PBEsol on HSE06 geometries run on β-Si3N4, N-on-Si antisite, charge +2, spin 1/2, about Cs symmetry, nucleus: Si with 4 N at 1.73 to 1.76 Å, 3.34 Å from the atom with the most spin, mean of 2 alike finished: Voronoi spin population of the atom = 0.001 electrons
DD-PBE0 on HSE06 geometries run on zinc-blende SiC, Si-site vacancy, 3C polytype, charge +1, spin 1/2, about C2v symmetry, nucleus: Si with 4 C at 1.87 to 1.90 Å, 3.72 Å from the atom with the most spin, mean of 2 alike (remark: a lower, rearranged state exists; the state is in doubt; may be spin-contaminated) finished: Voronoi spin population of the atom = -0.002 electrons
PBEsol on HSE06 geometries run on Si, C–Zn complex (C_{Si}–Zn_{Si}), charge -1, spin 1/2, about Cs symmetry, nucleus: Si with 4 Si at 2.35 to 2.36 Å, 3.88 Å from the atom with the most spin, mean of 2 alike finished: Voronoi spin population of the atom = 0.017 electrons
DD-PBE0 on HSE06 geometries run on baddeleyite-type HfO2, oxygen divacancy (V_{O}–V_{O}), charge +1, spin 1/2, on the O site with 4 Hf at a mean 2.20 Å and the O site with 3 Hf at a mean 2.08 Å, about C1 symmetry, nucleus: Hf with 7 O at 2.04 to 2.25 Å, 3.39 Å from the atom with the most spin finished: Voronoi spin population of the atom = 0.005 electrons